First-principles data

Formula & Space group & Functional & Result \\
\hline
Tl3ZrBr7 & Cm & r2SCAN+rVV10 & calculated smallest direct band-gap energy E_g,dir 2.45 eV; calculated band-gap energy (incl. SOC) 2.41 eV \\
Sr2ZnBi5 & I4mm & r2SCAN+rVV10 & unscreened free-carrier plasma energy ħω_p 5.28 eV; minimum Drude plasma frequency over polarization directions 4.12 eV; lowest volume plasmon energy E_p 12.41 eV; −ε′/ε″ (633 nm) 1.1; solar absorptivity of the opaque material 27 %; luminous transmittance of a 10 nm thick film 32 % \\
Ba3Zr2MoO9 & C2/m & r2SCAN+U & net magnetization 0.00 μB per atom \\
Ti3Pt4As4 & I-42m & DFT (r2SCAN) & Pugh's ductility index (B/G) 3.19; longitudinal wave velocity 4.52 km s⁻¹; v_t 2.12 km s⁻¹; mean acoustic wave velocity 2.39 km s⁻¹; Debye temperature 267 K; glass limit of κ_lat 0.69 W/mK \\
C13H7ClN2O2 & P-1 & r2SCAN+rVV10 & occupation n_2p per C atom 2.7; centroid of the occupied C 2p PDOS (E_VBM = 0) -5.04 eV; occupation n_1s per H atom 0.7; centroid of the occupied H 1s PDOS (E_VBM = 0) -5.78 eV; occupation n_2p per O atom 4.6; centroid of the occupied O 2p PDOS (E_VBM = 0) -3.49 eV \\
YCu3As2 & P-3m1 & DFT (r2SCAN) & C11 202 GPa; C12 80.8 GPa; C13 62.1 GPa; C33 163 GPa; C44 21.9 GPa; C14 37.2 GPa \\
ScNiP2 & P4/nmm & DFT (r2SCAN) & closest Ni–P contact distance 2.24 Å; distance between nearest phosphorus atoms 2.55 Å; closest Sc–P contact distance 2.73 Å \\
Sc3Hf3MnTe2 & P-62m & DFT (r2SCAN) & formation enthalpy -0.58 eV per atom \\
NbPd2Ag & P4/mmm & DFT (r2SCAN) & calculated band gap 0.00 eV \\
BaLa7Mn8O24 & Pm-3m & r2SCAN+U & occupation n_3d per Mn atom 4.9; occupied Mn 3d band centre relative to E_F -4.69 eV; occupation n_2p per O atom 5.0; occupied O 2p band centre relative to E_F -4.44 eV \\
MnCr2HfS6 & R3 & DFT (r2SCAN) & formation enthalpy -1.22 eV per atom \\
KMoO(P2O7) & P21/c & r2SCAN+U & largest spin magnetic moment in an atom-centered sphere 0.43 μB; energy by which the best altermagnetic configuration is favored over the best non-altermagnetic one -1.0 meV per magnetic atom \\
Sr2ZrSnO6 & P21/c & DFT (r2SCAN) & electron effective mass at 8° from the normal to the ab plane 0.55 m_0; b-axis electron effective mass 0.63 m_0; m_e* (8° from [100]) 0.65 m_0 \\
Tl4PbPu3O12 & Im-3m & DFT (r2SCAN) & m_e* 4.50 m_0 \\
C16H10Cl2N2O4 & P21/c & r2SCAN+rVV10 & m_e* 5.40 m_0 \\
La3GaN & Imma & r2SCAN+rVV10 & absorptive part ε_2 of the interband dielectric function averaged from 800 to 2500 nm 26 \\
PtAl4Ge & P4/mmm & DFT (r2SCAN) & absorptive part ε_2 of the interband dielectric function averaged from 800 to 2500 nm 22 \\
Sr2CaMg3Sn4 & P-4m2 & DFT (r2SCAN) & interband part of Im ε(ω) at a photon energy of 3 eV 16; interband part of Im ε(ω) at a photon energy of 5 eV 4.3 \\
ScRh4Ge6 & I-42m & DFT (r2SCAN) & interband part of Im ε(ω) at a photon energy of 0.5 eV 36; interband part of Im ε(ω) at a photon energy of 0.75 eV 25; interband part of Im ε(ω) at a photon energy of 1 eV 20; interband part of Im ε(ω) at a photon energy of 1.25 eV 14; interband part of Im ε(ω) at a photon energy of 1.5 eV 14; interband part of Im ε(ω) at a photon energy of 2 eV 19 \\
Hf2ZrNi4As4 & Pm & DFT (r2SCAN) & mean net atomic charge of Hf from Bader analysis 1.67 e; mean net atomic charge of Zr from Bader analysis 1.56 e; mean net atomic charge of Ni from Bader analysis -0.21 e; mean net atomic charge of As from Bader analysis -1.01 e \\
WMo2O6 & P42/mnm & r2SCAN+U & E(VB) − E(VB−1) in the spin channel of the valence-band maximum 0.00 eV \\
Ba2NiUS5 & Cmc21 & r2SCAN+rVV10 & volume 25.5 Å³/atom \\
Cs3RbZn2F9 & P-3m1 & DFT (r2SCAN) & electric field gradient V_zz at Rb -5.56 ×10²¹ V/m²; EFG asymmetry (Rb) 0.00; magnitude of the Rb quadrupole coupling constant 18.0 MHz; highest ν_NQR(Rb) 8.98 MHz; electric field gradient V_zz at Zn 1.27 ×10²¹ V/m²; EFG asymmetry (Zn) 0.00 \\
YAu2Sb & R3m & DFT (r2SCAN) & density of electronic states at ε_F 0.20 per eV per atom \\